First-principles data

| formula | symmetry | case | theory | remark | highest phonon wavenumber at q = 0 (without LO–TO splitting) [cm-1] |
|---|---|---|---|---|---|
| AgCu3Al2 | Cmmm | - | GGA-PBEsol | without LO-TO splitting | 332 |
| In<sub>2</sub>AlGaP<sub>2</sub>Sb<sub>2</sub> | Cm, #8 | under biaxial strain of -1.6% in the (010) plane | PET-MAD-S 1.6 (machine-learned potential) | without LO-TO splitting | 369 |
| CaAsH | P21/m | - | PET-OMat-S (machine-learned potential) | without LO-TO splitting | 1870 |
| In4BP5 | R3m | - | PET-OMAD-S (machine-learned potential) | without LO-TO splitting | 695 |
| Al<sub>2</sub>GeSe | I-42d, #122 | - | SevenNet-0 (machine-learned potential) | without LO-TO splitting | 305 |
| Mg<sub>2</sub>SeTe | R-3m, #166 | - | GGA-PBEsol | without LO-TO splitting | 303 |
| Y<sub>2</sub>BiO<sub>2</sub> | I4/mmm, #139 | +1.5% [100] uniaxial strain | HISS | without LO-TO splitting | 551 |
| CdZn<sub>3</sub>O<sub>4</sub> | Amm2, #38 | - | PET-OMat-S+D3(BJ) (machine-learned potential) | without LO-TO splitting | 563 |
| Ta5Mn | P4/mmm | - | HSE06 | without LO-TO splitting | 268 |
| CsIn<sub>4</sub>Br<sub>5</sub> | I4/m, #87 | - | GGA-PBEsol | without LO-TO splitting | 128 |
| PdCo3Si4 | R3 | - | PET-OMAD-S (machine-learned potential) | without LO-TO splitting | 412 |
| CdCaTe<sub>2</sub> | P4/mmm, #123 | - | LDA | without LO-TO splitting | 196 |
| LaLu<sub>2</sub>NO<sub>2</sub> | P-3m1, #164 | - | MACE-MPA-0 (machine-learned potential) | without LO-TO splitting | 504 |
| Hf<sub>2</sub>SSe<sub>2</sub>Te | P3m1, #156 | +1.5% [11-20] uniaxial strain | r2SCAN+D3(BJ) | without LO-TO splitting | 292 |
| Ti<sub>2</sub>Co | I4/mmm, #139 | under 2 GPa pressure | HSE06 | without LO-TO splitting | 344 |
| Sr<sub>4</sub>SeTe<sub>3</sub> | Cmmm, #65 | - | CAM-B3LYP | without LO-TO splitting | 159 |
| Ca3BBiO3 | P63/mmc | - | r²SCAN | without LO-TO splitting | 1267 |
| BaFeRhP<sub>2</sub> | I-4m2, #119 | +0.5% [001] uniaxial strain | GGA-PBEsol | without LO-TO splitting | 405 |
| YCrF<sub>6</sub> | R-3, #148 | -4.5% biaxial (0001) strain at constant perpendicular cell length | r²SCAN | without LO-TO splitting | 627 |
| HfZrSe<sub>2</sub>Te<sub>2</sub> | P2/m, #10 | - | HSE06+D3(BJ) | without LO-TO splitting | 237 |
| SrCuYSe<sub>3</sub> | P2<sub>1</sub>/m, #11 | - | r²SCAN | without LO-TO splitting | 211 |
| LaAuZnGa<sub>2</sub> | I-4m2, #119 | fixed LaCuZnGa<sub>2</sub> cell | MACE-MPA-0 (machine-learned potential) | without LO-TO splitting | 248 |
| Cs2SrF4 | I4/mmm | -0.5% biaxial strain in the (001) plane | PET-OMAD-S+D3(BJ) (machine-learned potential) | without LO-TO splitting | 401 |
| V9Ti2Re | Cmmm | +2% biaxial strain in the (010) plane | GGA-PBEsol | without LO-TO splitting | 265 |